Calculated properties

Al3Ti (space group No. 139), randomly distributed Al_Ti substitutional defects, 6.2 point defects per 100 sites of the D0₂₂ lattice, corresponding to 25% of the titanium sites
functional: GGA-PBEsol
typical dNN(Ti–Ti): 3.83 Å
typical separation of Ti from its nearest Al neighbour: 2.71 Å
typical dNN(Al–Al): 2.72 Å